We ran revPBE on Pd2AuNiGe2 (P-6m2) and found that its DOS within ~0.2 eV of E_F is 0.518 states/eV per atom.

We ran DFT-PBEsol on Pt2Ni2GeSi3 (Pm) (ε_[100] = +2%, uniaxial) and found that its DOS within ~0.2 eV of E_F is 0.257 states/eV per atom, its elastic strain energy is 2.973 meV per atom and its uniaxial stress σ (positive in tension) is 3.507 GPa.

When ScTi6Ta (P-6m2) is calculated with DFT-PBE, the DOS within ~0.2 eV of E_F is 1.107 states/eV per atom.

We ran DFT-PBEsol on Mn2NiAgAl4 (Pmmm) and found that its DOS within ~0.2 eV of E_F is 0.402 states/eV per atom, its degree of spin polarisation around E_F is -18.66 % and its maximum atom-resolved spin moment is 2.233 μB.

We ran DFT-PBE on NiGa2Se4 (I-42m) ((001) in-plane biaxial strain of +0.5%) and found that its DOS within ~0.2 eV of E_F is 0.604 states/eV per atom, its degree of spin polarisation around E_F is -69.30 %, its maximum atom-resolved spin moment is 1.084 μB, its elastic strain energy is 0.197 meV per atom and its ⟨σ_∥⟩ (tension positive) is 0.284 GPa.

We ran DFT-r2SCAN on Mn2Fe2CoNi3 (P4mm) (at 20 GPa) and found that its DOS within ~0.2 eV of E_F is 0.594 states/eV per atom and its maximum atom-resolved spin moment is 3.313 μB.

When BiRuO3 (R3c) ((0001) in-plane biaxial strain of -1.5%) is calculated with DFT-r2SCAN, the DOS within ~0.2 eV of E_F is 0.644 states/eV per atom, the elastic strain energy is 4.784 meV per atom and the ⟨σ_∥⟩ (tension positive) is -3.874 GPa.

When Na6GeTe (Pmmm) is calculated with DFT-PBEsol, the DOS within ~0.2 eV of E_F is 0.276 states/eV per atom.